Computed values

Crystal	System	Functional	Remark	Infrared intensity (per cell, field normal to the surface) [km/mol]
hydroxylated α-cristobalite SiO2(101) (single silanols, 4.9 OH/nm²)	band of the C-H stretch of CH3 bonded to N (the lower in wavenumber of 2 such; one mode per cell) at the reacting site after the step La-O-H* + Hf(NMe2)4 → La-O-Hf(NMe2)3* + HNMe2 (earlier: LaCp3 binds at O-H and loses Cp as CpH, then H2O replaces the grafted group's Cp with OH, releasing CpH (twice)), lateral cell size 1.6 nm²	rev-vdW-DF2	not checked against measurements; other bonds also changed, which the equation doesn't show; the product may have lower forms	1.8